{"compound": "[Ti(C₂H₅NO₂)(OH)₃(H₂O)₂]⁺(aq)", "system": "distorted octahedral, singlet, ligand bound by 1 carboxyl O, protonated at amine N; ligand, in any protonation state: glycinate", "method": "B3LYP-D4/C-PCM with no outer waters", "Ti–O(carboxyl) bond length [Å]": 2.006, "shortest Ti–OH bond length [Å]": 1.816, "longest Ti–OH bond length [Å]": 1.873, "shortest bond distance between titanium and an aqua ligand [Å]": 2.211, "d_max(Ti–OH2) [Å]": 2.297}
{"compound": "TiO(C₂H₅NO₂)(H₂O)₄²⁺ (aq)", "system": "distorted octahedral, singlet, ligand bound by 1 carboxyl O, protonated at amine N; ligand, in any protonation state: glycinate", "method": "B3LYP-D4/C-PCM with no outer waters", "Ti–O(carboxyl) bond length [Å]": 1.930, "r(Ti-oxo) [Å]": 1.621, "shortest bond distance between titanium and an aqua ligand [Å]": 2.089, "d_max(Ti–OH2) [Å]": 2.414}